Task: estimate the optB88-vdW result for Mn₂CoNi₃Au₂N (space group Fmm2, #42) (remark: doubtful: it includes the strain energy of another functional's geometry).
Answer: alloy formation enthalpy from the I4/mmm parent compounds Mn₂Ni₄Au₂N and Mn₂Co₄Au₂N 4.838 meV/atom